According to MS-PBEl, the YPd2Si2 (100) surface [I4/mmm, no. 139] (slab thickness = 6.1 Å) has a density of states within about 0.2 eV of the Fermi level of 0.611 states/eV per atom.
At the HSE06 hybrid DFT level, the CoAg3Cu2 (110) surface [C2/m, no. 12] (slab thickness = 10.3 Å) shows a density of states within about 0.2 eV of the Fermi level of 0.232 states/eV per atom, a spin polarisation near the Fermi level of -3.74 % and a largest spin moment on one atom of 2.022 μB.
At the DFT-LDA level, a slab model of the (11-20) surface of RuCu (roughly 8 Å in thickness, outermost Ru sites occupied by Ir) shows a density of states within about 0.2 eV of the Fermi level of 1.220 states/eV per atom.
According to v2-sregTM, the (10-10) surface of D019 Ti3In [P63/mmc] (10.1 Å film) has a density of states within about 0.2 eV of the Fermi level of 1.463 states/eV per atom.